Within HSE06 hybrid DFT, a Ge dangling bond (backed by two Ge and one Si) with N in place of the Ge near the interface of SiO2 on relaxed Si0.25Ge0.75(001) (in the Si0.25Ge0.75, 0.5 Å away from interface 2) (remark: one site in one model) is found to have a net spin polarization N↑ − N↓ in charge state 0 of 0.00 μ_B, a d(N–Si), shortest bond of the N atom, q = 0 of 1.736 Å and an IAO atomic charge of N for the defect in charge state 0 of -0.92 e.
Within optB88-vdW//rev-vdW-DF2, an adsorbed I atom on the Si-terminated NbSi2(10-12) surface precovered with 7.8 CH3O/nm² (slab cell with a surface area of 1.53 nm²) (remark: the same calculation in rev-vdW-DF2 missed its lab check on clean surfaces; the surface itself rearranges) is found to have an E_ad (negative = bound) of -1.86 eV and a change in adsorption energy relative to the clean surface (positive = weaker binding) of 0.91 eV.